AM-2 (K2TiSi3O9·H2O) by r²SCAN shifted to the HSE06 gap -> n_a(589 nm) 1.66, refractive index at 589 nm for light polarized along b 1.68, real part of the refractive index for E ∥ c at 589 nm 1.67
Rb2HoTmSe4 (P2/m) by r²SCAN+rVV10 shifted to the HSE06 gap -> refractive index at 589 nm normal to the ab plane 2.31, refractive index at 589 nm for light polarized along b 2.45, n_a(589 nm) 2.45
Zn2ScAsO6 (C2/c) by r²SCAN shifted to the HSE06 gap -> n(589 nm) nearly ⊥ bc 1.92, refractive index at 589 nm for light polarized along b 2.00, refractive index at 3° from [001] at a wavelength of 589 nm 2.00
CrSBr (Pmmn) by r²SCAN+rVV10 shifted to the HSE06 gap -> n_a(589 nm) 2.84, refractive index at 589 nm for light polarized along b 3.70, real part of the refractive index for E ∥ c at 589 nm 2.58
Cs2SiSe3 (C2/m) by r²SCAN+rVV10 shifted to the HSE06 gap -> refractive index at 589 nm for light polarized along b 2.00, real part of the refractive index at 589 nm with the electric field 18° off the a axis 2.13, refractive index at 52° from [001] at a wavelength of 589 nm 2.16
Pb3I4Br2 (R-3m) by r²SCAN+rVV10 shifted to the HSE06 gap -> index of refraction at 589 nm for light polarized perpendicular to the c-axis 2.57, real part of the refractive index for E ∥ c at 589 nm 2.49
Sc2Br3 (C2/m) by r²SCAN+rVV10 shifted to the HSE06 gap -> refractive index at 31° from [001] at a wavelength of 589 nm 1.44, refractive index at 589 nm for light polarized along b 1.92, real part of the refractive index at 589 nm with the electric field 12° off the a axis 2.13
LuRuO4 (P21/c) by r²SCAN shifted to the HSE06 gap -> real part of the refractive index at 589 nm with the electric field 12° off the a axis 3.28, refractive index at 589 nm for light polarized along b 3.66, refractive index at 20° from [001] at a wavelength of 589 nm 3.69
C13H8BrClFNO (P-1) by r²SCAN+rVV10 shifted to the HSE06 gap -> real part of the refractive index at 589 nm with the electric field 37° off the a axis 1.57, index of refraction at 33° to the b-axis for a wavelength of 589 nm 2.04, refractive index at 47° from [001] at a wavelength of 589 nm 2.52
K2TiI4Cl2 (C2/m) by r²SCAN+rVV10 shifted to the HSE06 gap -> n(589 nm) nearly ⊥ bc 2.35, refractive index at 9° from [001] at a wavelength of 589 nm 2.98, refractive index at 589 nm for light polarized along b 3.57
C32H18F4 (P-1) by r²SCAN+rVV10 shifted to the HSE06 gap -> index of refraction at 46° to the b-axis for a wavelength of 589 nm 1.59, refractive index at 35° from [001] at a wavelength of 589 nm 1.99, real part of the refractive index at 589 nm with the electric field 43° off the a axis 2.69
Rb2KTlI4 (P2/m) by r²SCAN+rVV10 shifted to the HSE06 gap -> index of refraction for 589 nm light polarized perpendicular to the bc-plane 1.91, real part of the refractive index for E ∥ c at 589 nm 1.92, refractive index at 589 nm for light polarized along b 1.92
LaAgI4 (C2/m) by r²SCAN+rVV10 shifted to the HSE06 gap -> real part of the refractive index at 589 nm with the electric field 5° off the a axis 2.23, refractive index at 589 nm for light polarized along b 2.29, refractive index (589 nm, nearly ⊥ ab plane) 2.32
AlGeTe3 (P-31m) by r²SCAN+rVV10 shifted to the HSE06 gap -> index of refraction at 589 nm for light polarized perpendicular to the c-axis 4.59, real part of the refractive index for E ∥ c at 589 nm 3.42
Rb2SnSe2S (P-1) by r²SCAN+rVV10 shifted to the HSE06 gap -> real part of the refractive index at 589 nm with the electric field 9° off the a axis 2.02, refractive index at 30° from [001] at a wavelength of 589 nm 2.17, index of refraction at 35° to the b-axis for a wavelength of 589 nm 2.26
Ag2BiGaS4 (Pmn21) by r²SCAN shifted to the HSE06 gap -> n_a(589 nm) 3.26, refractive index at 589 nm for light polarized along b 2.71, real part of the refractive index for E ∥ c at 589 nm 2.90
AuSCl5 (P21/c) by r²SCAN+rVV10 shifted to the HSE06 gap -> refractive index at 589 nm for light polarized along b 2.08, refractive index at 40° from [001] at a wavelength of 589 nm 2.25, real part of the refractive index at 589 nm with the electric field 14° off the a axis 2.54
AgBiOSe (P4/nmm) by r²SCAN shifted to the HSE06 gap -> index of refraction at 589 nm for light polarized perpendicular to the c-axis 3.95, real part of the refractive index for E ∥ c at 589 nm 3.68
Sr2GeP2 (P21/c) by r²SCAN+rVV10 shifted to the HSE06 gap -> n(589 nm) nearly ⊥ bc 2.61, refractive index at 589 nm for light polarized along b 3.37, refractive index at 6° from [001] at a wavelength of 589 nm 4.34
BaCaCo2Fe2O7 (P1) by r²SCAN+U shifted to the HSE06 gap -> index of refraction at 10° to the b-axis for a wavelength of 589 nm 2.06, refractive index at 46° from [001] at a wavelength of 589 nm 2.08, refractive index at 45° from [001] at a wavelength of 589 nm 2.10
CsPbTmBr6 (P312) by r²SCAN+rVV10 shifted to the HSE06 gap -> index of refraction at 589 nm for light polarized perpendicular to the c-axis 1.90, real part of the refractive index for E ∥ c at 589 nm 1.85
RbTl2USe4 (P2/m) by r²SCAN+rVV10 shifted to the HSE06 gap -> refractive index at 589 nm normal to the ab plane 2.84, refractive index at 589 nm for light polarized along b 3.15, n_a(589 nm) 3.37
CsV3O6(TeO3)2 (P63) by r²SCAN shifted to the HSE06 gap -> index of refraction at 589 nm for light polarized perpendicular to the c-axis 2.31, real part of the refractive index for E ∥ c at 589 nm 2.07
SrPtGeO6 (P-31c) by r²SCAN shifted to the HSE06 gap -> index of refraction at 589 nm for light polarized perpendicular to the c-axis 1.48, real part of the refractive index for E ∥ c at 589 nm 1.53
K3CdBr5 (I4/mcm) by r²SCAN+rVV10 shifted to the HSE06 gap -> index of refraction at 589 nm for light polarized perpendicular to the c-axis 1.77, real part of the refractive index for E ∥ c at 589 nm 1.79
Na3ReCl7 (Cm) by r²SCAN+rVV10 shifted to the HSE06 gap -> refractive index at 26° from [001] at a wavelength of 589 nm 1.75, refractive index at 589 nm for light polarized along b 1.76, real part of the refractive index at 589 nm with the electric field 31° off the a axis 1.77
LiBaLaS3 (Pnma) by r²SCAN+rVV10 shifted to the HSE06 gap -> n_a(589 nm) 2.45, refractive index at 589 nm for light polarized along b 2.42, real part of the refractive index for E ∥ c at 589 nm 2.45
FrLiMgS2 (I-4m2) by r²SCAN+rVV10 shifted to the HSE06 gap -> index of refraction at 589 nm for light polarized perpendicular to the c-axis 2.05, real part of the refractive index for E ∥ c at 589 nm 2.04
KHgCl3 (C2/m) by r²SCAN+rVV10 shifted to the HSE06 gap -> refractive index at 30° from [001] at a wavelength of 589 nm 1.75, refractive index at 589 nm for light polarized along b 1.82, real part of the refractive index at 589 nm with the electric field 28° off the a axis 1.92
K2NbCl4F2 (C2/m) by r²SCAN+rVV10 shifted to the HSE06 gap -> real part of the refractive index at 589 nm with the electric field 7° off the a axis 1.66, refractive index at 589 nm for light polarized along b 1.78, refractive index (589 nm, nearly ⊥ ab plane) 1.79
Na2HgS2 (Pbca) by r²SCAN shifted to the HSE06 gap -> n_a(589 nm) 1.98, refractive index at 589 nm for light polarized along b 2.14, real part of the refractive index for E ∥ c at 589 nm 2.41
C26H24CoN2O12 (P-1) by r²SCAN+rVV10 shifted to the HSE06 gap -> real part of the refractive index at 589 nm with the electric field 31° off the a axis 1.53, index of refraction at 44° to the b-axis for a wavelength of 589 nm 1.77, refractive index at 39° from [001] at a wavelength of 589 nm 1.91